Calculated properties

According to rev-vdW-DF2, COOH adsorbed on Ru(10-15) precovered with 5.9 C2H5 per nm² (1.35 nm² cell) (remark: the layer rearranges into a higher form than its reference, and a lower one may exist; the layer has a lower arrangement that the search missed; the search may have missed a lower arrangement of the layer) has a nearest-neighbour O_ads–Ru_surf distance of 2.19 Å, a nearest-neighbour C_ads–Ru_surf distance of 2.01 Å, a max. O-C bond length (adsorbate) of 1.34 Å and an O-H bond length of the adsorbed species of 0.98 Å.

At the r2SCAN+rVV10 level, OH on clean RuO$_{2}$(110) (coverage 0.85 per nm², intact) (remark: the slab's magnetism is unchecked; the slab's magnetism is probably much exaggerated) shows a shortest interfacial O-Ru bond, adsorbate O to substrate Ru of 1.89 Å and a largest O-H bond length change, adsorbed minus free molecule of -0.003 Å.

According to rev-vdW-DF2, CH$_{3}$OH/RuAl(110) with mixed Al/Ru termination has a nearest-neighbour O_ads–Ru_surf distance of 2.28 Å, a C-H bond length of the adsorbed species of 1.10 Å, a C-O bond length of the adsorbed species of 1.44 Å and an O-H bond length of the adsorbed species of 0.98 Å.